{"compound": "tetragonal Tl₄CdHgSi₂Se₈", "space_group": "P4̄2m", "method": "SOGGA11-X", "computed energy gap [eV]": 2.89}
{"compound": "tetragonal TaCoNi₂", "space_group": "P4/mmm", "method": "DFT-PBEsol", "lowest Γ-point phonon frequency excluding acoustic modes (imaginary reported as negative) [cm-1]": 156.5}
{"compound": "rhombohedral Sc₅Hf₃As₈", "space_group": "R3̄m", "method": "DFT-PBEsol", "remark": "without LO-TO splitting", "highest Γ-point phonon frequency [cm-1]": 268}
{"compound": "orthorhombic AgCd₂GaS₄", "space_group": "Pmn2₁", "method": "DFT-r2SCAN", "longest center-to-vertex distance in the S coordination polyhedron [Å]": 2.577}
{"compound": "rhombohedral Li₃MoO₃Cl₃", "space_group": "R3", "method": "DFT-r2SCAN", "average volume per atom [Å3/atom]": 14.8}
{"compound": "orthorhombic Ag₅Au₃", "space_group": "Amm2", "method": "EAM (force field)", "bulk elastic modulus [GPa]": 115}
{"compound": "beta-zirconium monosilicide", "space_group": "Cmcm", "system": "+2.25% axial strain along [100] at fixed cross-section", "measured": "unstrained ZrSi (phase not stated): band gap 0 eV (metallic, no gap)", "method": "DFT-HSE06", "computed energy gap [eV]": 0.00}
{"compound": "monoclinic SnS₂O₈", "space_group": "C2/m", "method": "DFT (LDA)", "electron effective mass m* [m₀]": 0.82}